Crystal, Symmetry, Method, Result
ErNaP2S6, No. 2, r2SCAN meta-GGA, hole mass along an axis tilted 6° from [11−1] 1.1 m₀; hole mass along an axis tilted 15° from [111] 2.4 m₀; hole mass along an axis tilted 14° from [1−10] 8.5 m₀
LaCe3Y2N6, C2/m, HSE06 hybrid DFT, largest absolute integrated magnetization in any Ce atomic sphere 0.83 Bohr magnetons
Tl5InCl6, C2/m, r2SCAN+rVV10, average net Bader charge per Tl atom 0.73 e; average net Bader charge per In atom 0.79 e; average net Bader charge per Cl atom -0.74 e
Sc3YC2Te2, No. 156, r2SCAN meta-GGA, interband imaginary permittivity ε″ at 0.5 eV 6.9; interband imaginary permittivity ε″ at 0.75 eV 1.4; interband imaginary permittivity ε″ at 1 eV 5.1; interband imaginary permittivity ε″ at 1.25 eV 11; interband imaginary permittivity ε″ at 1.5 eV 10; interband imaginary permittivity ε″ at 2 eV 12
HgAgPS3, No. 9, HSE06 hybrid DFT, calculated lowest direct bandgap 2.23 eV; calculated Eg (with SOC) 2.00 eV; calculated minimum direct band gap with spin-orbit coupling 2.23 eV
RuAl5, I4/mcm, r2SCAN meta-GGA, bulk resistivity times mean free path along the axis where the product is largest 18.9 ×10⁻¹⁶ Ω m²
KScSe2O8, No. 12, r2SCAN meta-GGA, electron effective mass for density of states calculations 2.5 m₀; electron effective density of states (Nc) at 300 K 1e+20 cm⁻³; CB1–CB2 separation 0.98 eV; effective mass of a hole (m*h) 3.6 m₀; hole DOS effective mass 6.3 m₀; valence band effective density of states Nv at 300 K 4e+20 cm⁻³
Cu4CoBr6F, Cm, r2SCAN+U, N_3d(EF) of Cu in states/(eV·Cu atom) 1.38; N_3d(EF) of Co in states/(eV·Co atom) 0.068; N_4p(EF) of Br in states/(eV·Br atom) 0.41; N_2p(EF) of F in states/(eV·F atom) 0.17